{"compound": "an O vacancy with added H near the interface of monoclinic HfO2(001) on amorphous SiO2", "system": "1.5 Å into the monoclinic HfO2 from interface 1", "method": "TASK", "remark": "one site in one model; a metastable level in HSE06; the passivant doesn't stay bonded at the defect; the defect moves or rebonds away from this site; its depth differs with its charge; the same calculation in HSE06 missed its lab check", "trap energy above the monoclinic HfO2 valence band, +3/+2 transition [eV]": 3.64, "trap energy above the monoclinic HfO2 valence band, +2/+1 transition [eV]": 1.62}